According to r2SCAN meta-GGA, Al9NiSr (P63/mmc) has an electrons per atom (filled shells, Ni 3d) of 8.9, a band centre from the Fermi level (filled shells, Ni 3d) of -3.07 eV, an electrons per atom (filled shells, Al 3p) of 2.2 and a band centre from the Fermi level (filled shells, Al 3p) of -3.85 eV.

At the r2SCAN meta-GGA level, half-Heusler SnIrTa shows an elastic constant (C11) of 298 GPa, an elastic constant (C12) of 148 GPa and an elastic constant (C44) of 90.1 GPa.